Simulation summary

compound  case  functional  remark  oxygen-17 quadrupolar coupling C_Q [MHz]
amorphous InGaZnO4  O atom (bonded to 1 Ga and 2 Zn; 3.00 Å from the defect) at interstitial H (charge -1; as a hydroxyl; nearest metals Zn at 2.3 Å, Zn at 2.5 Å, Zn at 2.6 Å, In at 2.7 Å and Ga at 3.3 Å)  HSE06 on r2SCAN geometries  such values missed their lab check; a learned potential made the glass; it may ionize in a larger cell; metals trap two of the electrons, and in HSE06 such forms are almost never as stable as charge +1  5.27